{"formula": "CuCo₂Sn₂", "sg": "Pmma", "xc": "DFT-PBEsol", "a [Å]": 5.168, "lattice constant b [Å]": 4.066, "c-axis length [Å]": 7.077, "calculated density [g cm⁻³]": 9.353, "average nearest-neighbor distance ⟨dNN⟩ [Å]": 2.529, "shortest center-to-vertex distance in the Sn coordination polyhedron [Å]": 2.507}
{"formula": "HgMg4SSe4", "sg": "R3m", "xc": "PET-MAD-S 1.6 (machine-learned potential)", "bulk elastic modulus [GPa]": 49}
{"formula": "Ce₂AgAuSi₂", "sg": "P3m1", "xc": "DFT-r2SCAN", "computed VBM–CBM gap [eV]": 0.00}
{"formula": "COS", "sg": "R3m", "case": "+1% biaxial strain parallel to (101̄0)", "xc": "rev-vdW-DF2", "cell volume per atom [A^3/atom]": 21.3}